{"formula": "TiMo₂S₅Se", "sg": "Cm, No. 8", "case": "two-dimensional crystal, thickness 1 layer", "xc": "HSE06+D3(BJ)", "theoretical smallest direct gap [eV]": 0.639}